cubic strontium ferrate(IV) / HISS / largest spin moment on one atom: 3.703 μB; vs lab value: ordered moment 2.7 μB (cubic perovskite, for Fe, 77 K, stoichiometric, helical order)
triclinic MgCdCoAs2O8 (#1) / HSE06 / largest spin moment on one atom: 2.731 μB
tetragonal GdZnAsO (#129), (100) slab, 3.9 Å thick film / r2SCAN / largest spin moment on one atom: 6.880 μB
rhombohedral MgSc2MnO6 (#148), (11-20) slab, 10.5 Å thick film / r2SCAN / largest spin moment on one atom: 2.625 μB